First-principles data

Formula; System; Method; Remark; Result
bare β-Ga2O3(010); "surface Ga atom (bonded to 3 O, and to N of the adsorbate; level with the adsorbate-free surface's top heavy atom) beside the adsorbed product of the step NH3 → NH2* + H* (NH3 dissociates at a bond to H), coverage 0.73 per nm²"; HSE06 ΔSCF on r2SCAN+rVV10 geometries; "its lab check passed, but had no case like this; the surface is metastable, as it has a lower form; its calibration, in a metal, may not carry over; the product may have lower forms"; core-level Ga 2p3/2 binding energy (from the vacuum level of the adsorbate-free surface, calibrated to one measured line) 1123.11 eV
N dangling bond (backed by two Ga and one Al) near the interface of SiO2 on the polar faces of Al0.25Ga0.75N; 0.8 Å into the Al0.25Ga0.75N from interface 2, the N face, (000-1), of Al0.25Ga0.75N against SiO2, total charge 0, reaction: N• + H2 → N-H + H; RPBE; "one path at one site in one model; the top is that of the reactants' approach, before the bond breaks; not checked against measurements"; energy of the transition state relative to the neutral dangling bond alone and H2 in the gas 0.93 eV
reaction HfCpCl3(g) + 5/9 Si3H8(g) → HfSi(s) + 5/9 CpH(g) + 2/3 SiCl2(g) + 10/9 C2H4(g) + 5/3 HCl(g); -; r2SCAN+rVV10//rev-vdW-DF2; this method missed its lab check, putting depositions too far uphill; "electronic reaction energy 3.87 eV; reaction free energy with each gas at 1 bar (200 °C) 2.41 eV; reaction free energy with each gas at 1 bar (300 °C) 2.10 eV; reaction free energy with each gas at 1 bar (400 °C) 1.79 eV"
amorphous indium zinc oxide with an atomic In:Zn ratio of 1:2; O atom (bonded to 3 Zn at 1.87 to 1.92 Å), defect-free, quenched sample 5; r2SCAN with semicore states; "such values missed their lab check; a learned potential made the glass"; quadrupole coupling C_Q of ¹⁷O 2.42 MHz
α-Al2O3; nearest-neighbor C_Al–Zn_Al pair, charge +2, spin 1, about C1 symmetry, nucleus: Al with 6 O at 1.79 to 2.00 Å, 3.32 Å from the atom with the most spin; PBEsol on HSE06 geometries; -; "quadrupole coupling eQVzz/h of ²⁷Al -3.83 MHz; net spin on the atom (in its Voronoi cell) -0.004 electrons"
antipolar orthorhombic (Pbca) ZrO2 co-doped with 3.12 cat.% Ga and 3.12 cat.% V; stress-free, one quasi-random Zr30GaVO64 cell; HSE06 on r2SCAN+rVV10 geometries; not checked against measurements; energy relative to the polar Pca21 phase 15.2 meV per formula unit
NO adsorbed on Mo(110) precovered with 2.7 CH2CHCH2 per nm²; 1.12 nm² cell; rev-vdW-DF2; this method missed its lab check on clean surfaces; "adsorption energy (negative if bound) -3.82 eV; change in adsorption energy from the clean surface (positive if weaker) 0.00 eV"
amorphous In-Zn oxide (In:Zn = 1:3); "O atom (bonded to 2 In and 3 Zn; to 1 In and 3 Zn without the defect; 3.81 Å from the defect) at interstitial H (charge -1; as a hydroxyl; nearest metals In at 2.6 Å, Zn at 2.7 Å, In at 2.7 Å, Zn at 2.9 Å and Zn at 2.9 Å)"; DFT (r2SCAN); "not checked against measurements; a learned potential made the glass; it may ionize in a larger cell; metals trap two of the electrons, and in HSE06 such forms are almost never as stable as charge +1; includes a lasting rearrangement of the glass; without the cell's charged background, about 0.2 eV higher per unit of positive charge; with the core hole its sign may differ"; "initial-state O 1s binding-energy shift (relative to its element's mean in the defect-free film) -0.02 eV; initial-state O 1s binding-energy shift (relative to the same atom without the defect) 0.17 eV"